a calculation of masses (PBEsol's bands fitted to HSE06's, without spin-orbit coupling) run on trigonal LiSSi5 [P-3m1] finished: assured DOS mass m_d* for electrons from HSE06 = 2.16 m_e
a calculation of masses (PBEsol's bands fitted to HSE06's, with spin-orbit coupling) run on TlI-type thallium(I) bromide finished: assured DOS mass m_d* for electrons from HSE06 = 0.52 m_e
a calculation of masses (PBEsol's bands fitted to HSE06's, without spin-orbit coupling) run on trigonal SrMg2P2 (strontium magnesium phosphide) [P-3m1] finished: assured DOS mass m_d* for electrons from HSE06 = 1.32 m_e, limited density-of-states mass m_d for electrons with the HSE06 hybrid functional = 1.32 m_e